Computed values

formula; space group; method; result
hexagonal HfAs2O7 (hafnium pyroarsenate); P63/m; a calculation of effective masses (r2SCAN on HSE06's structure, without spin-orbit coupling); "electron effective mass for density of states calculations 1.39 m_0; hole density-of-states effective mass 12.25 m_0; mean hole effective mass mh* 6.82 m_0; minimum energy separation to the next conduction band for states near the CBM 0.63 eV; minimum directional electron effective mass 0.49 m_0; heaviest principal electron mass 0.76 m_0"
Sr2CoSbO6; P-1; r2SCAN+U; "electron effective mass for density of states calculations 12.44 m_0; hole density-of-states effective mass 3.64 m_0; minimum energy separation to the next conduction band for states near the CBM 0.00 eV; minimum directional electron effective mass 5.92 m_0; heaviest principal electron mass 32.69 m_0; magnitude of the exchange splitting of the conduction band edge 0.00 eV"
cubic ordered Mg0.125Zn0.875O; F-43m; DFT-r2SCAN; "electron effective mass for density of states calculations 0.22 m_0; hole density-of-states effective mass 4.33 m_0; minimum energy separation to the next conduction band for states near the CBM 4.30 eV; minimum directional electron effective mass 0.23 m_0; heaviest principal electron mass 0.23 m_0; magnitude of the exchange splitting of the conduction band edge 0.00 eV"
orthorhombic SrBr2 (strontium dibromide); Pbca; DFT-r2SCAN; "electron effective mass for density of states calculations 0.33 m_0; hole density-of-states effective mass 10.60 m_0; minimum energy separation to the next conduction band for states near the CBM 0.50 eV; minimum directional electron effective mass 0.32 m_0; heaviest principal electron mass 0.35 m_0; magnitude of the exchange splitting of the conduction band edge 0.00 eV"
tetragonal Sr3Sn2O5S2; I4/mmm; r2SCAN+rVV10; "electron effective mass for density of states calculations 0.27 m_0; hole density-of-states effective mass 3.70 m_0; minimum energy separation to the next conduction band for states near the CBM 1.95 eV; minimum directional electron effective mass 0.22 m_0; heaviest principal electron mass 0.31 m_0; magnitude of the exchange splitting of the conduction band edge 0.00 eV"
rhombohedral CdGe2I6; R-3; r2SCAN+rVV10, without spin-orbit coupling, at 300 K; "electron effective mass for density of states calculations 2.45 m_0; hole density-of-states effective mass 6.37 m_0"
rhombohedral Hf4GeSe9; R-3m; r2SCAN+rVV10, without spin-orbit coupling, at 300 K; "electron effective mass for density of states calculations 0.31 m_0; hole density-of-states effective mass 1.64 m_0"
orthorhombic HgSe (mercuric selenide); Pnma; r2SCAN+rVV10, without spin-orbit coupling, at 300 K; "electron effective mass for density of states calculations 0.96 m_0; hole density-of-states effective mass 3.01 m_0"
cubic Ba3PbS4; Pm-3m; r2SCAN+rVV10; "electron effective mass for density of states calculations 0.92 m_0; hole density-of-states effective mass 0.28 m_0; minimum energy separation to the next conduction band for states near the CBM 0.00 eV; minimum directional electron effective mass 0.26 m_0; heaviest principal electron mass 0.26 m_0; magnitude of the exchange splitting of the conduction band edge 0.00 eV"
olivine-type Mg2GeS4; -; r2SCAN+rVV10; "electron effective mass for density of states calculations 0.95 m_0; hole density-of-states effective mass 1.53 m_0; minimum energy separation to the next conduction band for states near the CBM 0.15 eV; minimum directional electron effective mass 0.51 m_0; heaviest principal electron mass 0.86 m_0; magnitude of the exchange splitting of the conduction band edge 0.00 eV"
cubic Hg6CdAs4Br6; Pa-3; r2SCAN+rVV10; "electron effective mass for density of states calculations 5.10 m_0; hole density-of-states effective mass 5.77 m_0; minimum energy separation to the next conduction band for states near the CBM 0.00 eV; minimum directional electron effective mass 1.66 m_0; heaviest principal electron mass 1.66 m_0; magnitude of the exchange splitting of the conduction band edge 0.00 eV"
tetragonal SrLu2H4O2; I4/mmm; DFT-r2SCAN; "electron effective mass for density of states calculations 2.06 m_0; hole density-of-states effective mass 0.42 m_0; minimum energy separation to the next conduction band for states near the CBM 1.55 eV; minimum directional electron effective mass 0.58 m_0; magnitude of the exchange splitting of the conduction band edge 0.00 eV; vertical energy gap from the conduction band edge to the next band up 1.55 eV"
monoclinic NaAgGaAlO4; P2/m; r2SCAN+rVV10; "electron effective mass for density of states calculations 0.60 m_0; hole density-of-states effective mass 13.89 m_0; minimum energy separation to the next conduction band for states near the CBM 1.12 eV; minimum directional electron effective mass 0.48 m_0; heaviest principal electron mass 0.73 m_0; magnitude of the exchange splitting of the conduction band edge 0.00 eV"
cubic Sr3PbO4; I-43m; r2SCAN, without spin-orbit coupling, at 300 K; "electron effective mass for density of states calculations 1.59 m_0; hole density-of-states effective mass 0.29 m_0"
trigonal Si6As8Se3; P31m; r2SCAN+D4, without spin-orbit coupling, at 300 K; "electron effective mass for density of states calculations 1.96 m_0; hole density-of-states effective mass 0.88 m_0"
orthorhombic Ge2ON2; Imm2; a calculation of effective masses (r2SCAN on HSE06's structure, without spin-orbit coupling); "electron effective mass for density of states calculations 0.33 m_0; hole density-of-states effective mass 1.75 m_0; mean hole effective mass mh* 1.57 m_0; minimum energy separation to the next conduction band for states near the CBM 1.50 eV; minimum directional electron effective mass 0.28 m_0; heaviest principal electron mass 0.38 m_0"